Calculated properties

## Mg4Te7O (No. 146)
PET-OMAD-S (machine-learned potential) results
remark: doubtful: the cell and its end members may not have kept one structure
mixing energy relative to MgO2 and MgTe2 in the Pa-3 structure: 40.29 meV per atom